monoclinic Sc3YAl2N6 [Cm, No. 8] was studied in DFT (PBEsol), where its cell volume per atom equals 13.0 Å^3/atom. monoclinic ordered Hf0.5Ti0.5N [C2/m, No. 12] (+4.5% biaxial strain in the (100) plane) was studied in DFT (PBEsol), where its cell volume per atom equals 11.0 Å^3/atom. monoclinic PdPt2NiSi4 [Pm, No. 6] was studied in DFT (PBEsol), where its cell volume per atom equals 14.1 Å^3/atom. Within DFT (PBE), tetragonal Mn2PtPd [P4/mmm, No. 123] (remark: not the ground state) is found to have a cell volume per atom of 15.2 Å^3/atom.